Calculations on B3Al2P5 [C2] with PBE yield a volumetric mass density of 2.679 g cm⁻³, a mean nearest-neighbour (NN) spacing of 2.069 Å, a lattice parameter a of 10.81 Å, a length of lattice vector b of 4.957 Å, a c lattice constant of 7.686 Å and a conventional unit-cell parameter β of 133.4 degrees.